First-principles data

AgGaMgTe$_{3}$ in Cm | HSE06 | calculated energy band gap 1.06 eV
GePrSn in Cmcm | r²SCAN+rVV10 (remark: 4f moments left out) | magnetic moment per atom 0.00 Bohr magnetons per atom
MnSiY in P4/nmm | r2SCAN | ΔH$_{f}$ -0.67 eV per atom
Br$_{4}$Li$_{2}$Pd(0 1 0) surface in Cmce | r²SCAN+rVV10 | IP 5.92 eV
Ca5P8 in C2/m, (131) surface | r2SCAN | IP 4.36 eV
Pb6SiO8 in F-43m | HSE06 with spin-orbit coupling where it matters, at 300 K | m*$_{DOS}$,e (HSE06) 1.31 m_e
Ga$_{5}$Pd$_{2}$Sc$_{5}$(0 1 1) surface in Immm | PBEsol | E$_{vac}$ − E$_{F}$ 3.35 eV
Sn$_{2}$Te$_{3}$ in R$\bar{3}$m | r2SCAN | E$_{form}$ of the lowest-energy stoichiometric antisite pair 1.23 eV
Al$_{2}$O$_{12}$Si$_{4}$ in P$\bar{1}$ | HSE06 | calculated lowest direct bandgap 5.73 eV
Ruddlesden–Popper NaNdO$_{4}$Ti in P$\bar{4}$2$_{1}$m | r2SCAN (remark: 4f moments left out) | magnetic moment per atom 0.00 Bohr magnetons per atom
hexagonal antiperovskite Ba3SbN in P63/mmc, (10-10) surface | r²SCAN+rVV10 | IP 3.26 eV
LiRh4Al3 in I4/mmm | r2SCAN | magnetic moment per atom 0.00 Bohr magnetons per atom
AlScSi in Cmcm | r2SCAN | magnetic moment per atom 0.00 Bohr magnetons per atom
Ba8Ta7TcO16N8 in P4mm | r2SCAN | incompressibility 131 GPa
Cu$_{7}$Si in P$\bar{6}$m2 | r2SCAN | ΔH$_{f}$ -0.04 eV per atom
BaCoNd$_{2}$O$_{5}$ in Immm | r²SCAN+U (remark: 4f moments left out) | magnetic moment per atom 0.00 Bohr magnetons per atom